Calculated properties

According to PBE0-D3(BJ)/SMD//B3LYP-D4 with no outer waters, the aqueous conversion of [Cd(C2H7NO)(H2O)4]²⁺ (octahedral, singlet, ligand bound by 1 alcohol OH and 1 amine N, protonated at coordinated alcohol O) to [Cd(C2H7NO)(H2O)3]²⁺ (trigonal bipyramidal, singlet, ligand bound by 1 alcohol OH and 1 amine N, protonated at coordinated alcohol O) (balanced by liquid water; ligand, in any protonation state: ethanolamine) (remark: not checked against measurements) has a ΔG⦵ at 25 °C of 8.1 kJ mol⁻¹.
According to GGA-PBEsol, Si–vacancy pair on the Ni sublattice in dinickel silicide (Pnma) (remark: the same calculation in r2SCAN missed its lab check on diffusion in compounds) has an energy barrier for migration in the a direction, E<sub>m</sub> of 1.48 eV, a total activation enthalpy of diffusion along [100], ΔH<sub>f</sub> + ΔH<sub>m</sub>, at stoichiometry and 300 °C of 4.43 eV, an a-direction migration barrier E<sub>m</sub> (reference: lowest metastable intermediate on the path) of 1.25 eV, a migration energy E<sub>m</sub> (∥ b) of 1.41 eV, an activation energy for diffusion along b (formation + migration), stoichiometric crystal at 300 °C of 4.36 eV and a b-direction migration barrier E<sub>m</sub> (reference: lowest metastable intermediate on the path) of 0.95 eV.
According to GGA-PBEsol, the band of the symmetric Si-H stretch of SiH3 bonded to Si (one mode per cell) at the reacting site before the step Si2H5* → SiH* + SiH4(g) (at two bonded surface atoms (Si-Si2H5 and Si-H)) on otherwise H-covered Si(110) (1.3 nm² cell) (remark: not checked against measurements; rough, from few k-points) has an in-plane IR intensity per cell (x + y) of 21 km/mol.
According to PBEsol on r2SCAN+rVV10 geometries, rutile-type TiO<sub>2</sub> with 2 substitutional Ga on the Ti sublattice and 1 vacancy on the O sublattice per 8-formula-unit cell (lowest-energy config. found, film: (110), biaxial strain: +2%, SG P1, axes: ideal rutile with a ≤ b) (remark: not checked against measurements; for one orientation of the dopants) has a mean Born dynamical charge of oxygen in the a direction of -2.56 e, a mean Born charge of oxygen in the b direction of -2.68 e and an avg. O Born effective charge (BEC, cc component) of -3.12 e.
At the transition-state theory on r2SCAN+rVV10 level, one Kr atom in normal-density amorphous SiO<sub>2</sub> generated by bond switching (at one cell's limiting aperture, a ring window of 7 Si and 7 O atoms, centered 2.3 Å from the closest atom of the undeformed glass, nearest contact Kr–O 2.68 Å) (remark: this method missed its lab check on average over such films; the glass is a bond-switching model; uncertain by an order of magnitude or more; this model of silica is too open, and so too permeable) shows a base-10 logarithm of the gas permeability of that cell in mol/(m·s·Pa) at 25 °C in the dilute limit of -40.1, a base-10 logarithm of the gas permeability of that cell in mol/(m·s·Pa) at 200 °C in the dilute limit of -30.6, a base-10 logarithm of the gas permeability of that cell in mol/(m·s·Pa) at 400 °C in the dilute limit of -25.8 and a base-10 logarithm of the gas permeability of that cell in mol/(m·s·Pa) at 900 °C in the dilute limit of -20.9.
According to PBE0-D3(BJ)//ωB97X-D3(BJ), the gas-phase dissociative electron attachment e⁻ + PbOF2 → PbF2 + O⁻ (remark: not checked against measurements) has an E<sub>th</sub> (thermochemical, 0 K) of -0.91 eV.
At the B2GP-PLYP-D3(BJ)//ωB97X-D3(BJ) level, the gas-phase dissociative ionization e⁻ + ZnH(NMe2) → ZnH + NMe2⁺ + 2 e⁻ (remark: not checked against measurements; a ground state's spin is unsure; the ion is taken intact, though it has a lower isomer) shows an E<sub>th</sub> (thermochemical, 0 K) of 11.82 eV.
According to r2SCAN + SOC + Boltzmann transport with a constant relaxation time, Li<sub>7</sub>Ge<sub>2</sub> (Cmmm) (structure optimized with r2SCAN, axes chosen so that b > a > c) (remark: the same calculation in r2SCAN missed its lab check on Hall coefficients for a constant mean free path; so anisotropic that a polycrystal's value can lie far from the mean) has an ordinary low-field Hall coefficient R<sub>H</sub> for B ∥ a at 295 K (negative for electrons) of -7.46 ×10⁻¹⁰ m³/C, an ordinary R<sub>H</sub> (B ∥ b, B → 0, 295 K) of -0.047 ×10⁻¹⁰ m³/C, a weak-field ordinary Hall constant at 295 K for a c-axis field (positive if hole-like) of 0.793 ×10⁻¹⁰ m³/C and an orientation-averaged normal Hall coefficient at 295 K (low field, negative for n-type conduction) of -2.24 ×10⁻¹⁰ m³/C.
At the harmonic transition-state theory on optB88-vdW//rev-vdW-DF2 level, the reaction Ni(acac)2* → Ni(acac)* + acac* on Al/Ni-terminated NiAl(110) precovered with 12.2 Al per nm² (1.64 nm² cell, acac: acetylacetonate) (remark: the same calculation in rev-vdW-DF2 missed its lab check on clean surfaces' barriers; the barrier may be far too high, as the path may not begin at the reactant's lowest pose; the saddle has no imaginary mode on a rigid slab; the saddle is mainly another motion than the bond's breaking; may be too fast, as any rise to the separated fragments isn't counted) shows a log₁₀ of the surface reaction probability per collision from the gas phase at 300 °C of 0.0.
According to LAK + Boltzmann transport with a constant mean free path, Ga<sub>3</sub>Pd<sub>2</sub>La (P6/mmm) (r2SCAN-relaxed structure) (remark: the same calculation in r2SCAN missed its lab check) has a n<sub>H</sub>(295 K) from the magnitude of the mean Hall coefficient of 5.29 ×10²² cm⁻³ and a μ<sub>Hall</sub>/ℓ (T = 295 K, MFP ℓ in nm) of 0.942 cm²/(V s).
At the harmonic transition-state theory on RPBE//rev-vdW-DF2 level, the reaction IrF2* + H* → IrF* + HF* on Ir(211) precovered with 3.7 N per nm² (slab area 1.09 × 10⁻¹⁴ cm² per cell) (remark: an adsorbed state may be short-lived) shows a log10 of the forward rate constant in s⁻¹ at 200 °C, per site at unit coverages of 11.3, a log10 of the forward rate constant in s⁻¹ at 300 °C, per site at unit coverages of 11.6 and a log10 of the forward rate constant in s⁻¹ at 400 °C, per site at unit coverages of 11.8.
At the r2SCAN with a full core hole level, an O atom (neighbours Zn at 1.92 Å (which has 4 O), In at 2.09 Å (4 O), In at 2.45 Å (6 O), In at 2.48 Å (5 O); 2.73 Å from the defect) at an O vacancy (charge +2; the missing O was bonded to 2 In and 1 Zn; nearest metals In at 2.2 Å, Zn at 2.3 Å, In at 2.4 Å, Ga at 3.2 Å and In at 3.5 Å) in amorphous InGaZnO4 of low density (4.75 g/cm³) (1 eV broadening, energy scale calibrated to ZnO's measured peak) (remark: such values missed their lab check; a learned potential made the glass; includes a lasting rearrangement of the glass) shows a photon energy of the 5th of 5 absorption maxima at the oxygen K edge of 542.6 eV.
At the r2SCAN+rVV10 level, HCOOH on hydroxylated α-Al<sub>2</sub>O<sub>3</sub>(0001) with 15.3 bridging OH per nm² (molecularly adsorbed at 0.73 per nm²) shows a Q<sub>Bader</sub>(adsorbate), net of -0.07 e and a vacuum level shift upon adsorption of 0.22 eV.
According to rev-vdW-DF2, CH<sub>3</sub>C(O)CHC(CH<sub>2</sub>)O on Rh(111) with 2.5 preadsorbed I atoms per nm² (slab area 1.57 × 10⁻¹⁴ cm² per cell) (remark: this method missed its lab check on clean surfaces; the clean surface's cell may differ in width) has a change in adsorption energy relative to the clean surface (positive = weaker binding) of 0.04 eV.
According to r2SCAN molecular dynamics, the recoil ejection of Cl from the surface of Cl/Cu(111) at a coverage of 6.1 atoms/nm² (T = 0 K, cell area A = 0.66 nm², outward recoil ⊥ surface, outermost Cl bound to 3 substrate Cu atoms) (remark: not checked against measurements) has an outward kinetic energy of the emitted chlorine atom far from the surface, estimated for a recoil of 3.812 eV of 0.16 eV and an outward kinetic energy of the emitted chlorine atom far from the surface, estimated for a recoil of 5.173 eV of 1.56 eV.
According to transition-state theory on rev-vdW-DF2//r2SCAN+rVV10, the reaction HfCl4 → HfCl3* + Cl* at a full inhibitor layer of butanethiol (bound by BuSH → C4H9S* + ½ H2; 5.9 per nm²) on bare Mo(110) (1.54 nm² cell, gas at 10 Pa) (remark: not checked against measurements; from a constrained structure, not a true saddle; the final products' energy is unknown; the inhibitors move aside, over an unknown barrier; the top may be a constrained point on the way into the layer; with estimated vibrations) has a log10(r<sub>net</sub> / s⁻¹) per site at 150 °C, competing reactions neglected of -39.2, a log10(r<sub>net</sub> / s⁻¹) per site at 250 °C, competing reactions neglected of -31.7 and a log10(r<sub>net</sub> / s⁻¹) per site at 350 °C, competing reactions neglected of -26.6.
According to r2SCAN+rVV10, gallium and scandium co-doped monoclinic Hf<sub>0.5</sub>Zr<sub>0.5</sub>O<sub>2</sub> (P21/c) on 6.25% and 6.25% of cation sites respectively, with 3.12% of O sites vacant for charge compensation (fully relaxed Hf<sub>14</sub>Zr<sub>14</sub>Ga<sub>2</sub>Sc<sub>2</sub>O<sub>62</sub> supercell, one special quasi-random structure) (remark: not checked against measurements) has an arithmetic mean of the Voigt and Reuss bulk moduli of 172 GPa and an isotropic aggregate shear modulus, (G<sub>V</sub> + G<sub>R</sub>)/2 of 91 GPa.
According to r2SCAN+rVV10, monoclinic P21/c ZrO<sub>2</sub> with 3.12% cation-site Be doping and 1.56% of O sites vacant for charge compensation (lattice-matched to the polar phase's (001) plane under +2% biaxial strain, own minimum-energy orientation, cation disorder from a single Zr<sub>31</sub>BeO<sub>63</sub> SQS) has a volume per cation site of 35.24 Å^3 and a mean in-plane stress (tensile positive) of 0.9 GPa.
According to HSE06-D3(BJ)//r2SCAN+rVV10, the reaction C2H3O2* + H2O → AcOH + OH* at a full inhibitor layer of acetic acid (bound by AcOH + NH2* → C2H3O2* + NH3; 4.3 per nm²) on amorphous Si<sub>3</sub>N<sub>4</sub> film surface with NH<sub>2</sub> and NH site densities of 4.3 and 4.3 nm⁻², respectively (1.16 nm² of surface per supercell) (remark: r2SCAN+rVV10 missed its lab check on layers' densities and losses; its edge-sharing tetrahedra may be unusually reactive; one patch of a glass that a learned potential made; the slab has a lower form) has a reaction energy with the products still adsorbed, referenced to the separated reactants of -0.86 eV, a ΔE<sub>rxn</sub> (separated reactants → separated products) of -0.05 eV and an E<sub>des</sub> of the gaseous product of 0.81 eV.
According to RPBE//rev-vdW-DF2, N<sub>2</sub>H<sub>4</sub>* decomposition to 2 NH<sub>2</sub>* on the (0001) surface of ruthenium already carrying 1.9 cyclopentadienyl (Cp) groups per square nanometer (slab area 1.59 × 10⁻¹⁴ cm² per cell) (remark: any barrier to entering the layer is left out) has an apparent activation energy relative to the gas-phase reactant of 0.09 eV.
According to PW6B95-D3(BJ)//ωB97X-D3(BJ), the gas-phase ligand exchange Cu(Me-amd) + Al(CH3)3 → Cu(CH3) + Al(Me-amd)(CH3)2 (Me-amd: N,N'-dimethylacetamidinate) (remark: not checked against measurements) has a Δ<sub>r</sub>H(298 K) of -128.8 kJ mol⁻¹.
According to r2SCAN + 3- and 4-phonon and isotope scattering, β-gallium oxide (C2/m) (remark: not checked against measurements; the longest shear waves are probably too slow) has a mean inverse phonon lifetime at 1 THz and 300 K of 15 ns⁻¹.
According to RPBE, H segregant at the N-terminated Mo(110)/TiN(111) coincidence interface (1 solute per 0.98 nm², 14:13 surface unit cell match, twist angle 0.8°, TiN strain 0.2% and -2.7%) (remark: the same calculation in r2SCAN missed its lab check; an idealized interface, with no sites tried inside the TiN; the fracture surfaces are metastable) has a Rice-Wang change in work of separation per solute atom, solute on the Mo fracture surface (negative if embrittling) of -0.78 eV.
According to ωB97M-V//ωB97X-D3(BJ), gaseous GaMe2(iPr) (name: isopropyldimethylgallium) has an energy change of the cation on relaxation from the neutral geometry of -0.99 eV.